Computed values

With LAK on r²SCAN geometries, we obtain for an In atom (neighbours O at 2.09, 2.15, 2.17 and 2.19 Å; nearest metal Zn at 2.91 Å; 2.23 Å from the defect) at an O vacancy (charge +1; the missing O was bonded to 1 In, 1 Ga and 1 Zn; nearest metals Ga at 1.7 Å, In at 2.2 Å, Zn at 3.0 Å, Zn at 3.4 Å and Zn at 3.8 Å) in amorphous InGaZnO4 of low density (5.24 g/cm³) (remark: a learned potential made the glass; this form is never the stable one in HSE06) a net s spin on the atom (in its PAW sphere) of 0.016 electrons, a net p spin on the atom (in its PAW sphere) of 0.032 electrons and a net d spin on the atom (in its PAW sphere) of 0.013 electrons.